At the r2SCAN level, MgIrF<sub>6</sub> in R-3 shows a formation energy of -2.48 eV per atom.
At the r2SCAN level, ScIr<sub>2</sub>In in Fm-3m shows a formation energy of -0.75 eV per atom.